r2SCAN+rVV10 run on non-polar orthorhombic (Pbcn) HfO2 with Sc on 6.25% of the cation sites and Mo on 3.12% of the cation sites, stress-free, one quasi-random Hf29Sc2MoO64 cell finished: effective coordination number of Sc = 5.9, mean bond length of Sc = 2.104 Å, effective coordination number of Hf = 5.8, mean bond length of Hf = 2.078 Å, effective coordination number of Mo = 5.4, mean bond length of Mo = 1.901 Å